First-principles data

- wurtzite GaN co-doped with Zn (8.33% of cation sites) and Si (8.33% of cation sites), (0001) film at 0% biaxial strain, one quasi-random Ga40Zn4Si4N48 cell: r2SCAN (remark: not checked against measurements) longitudinal wave velocity along the c axis at constant electric displacement 8.17 km/s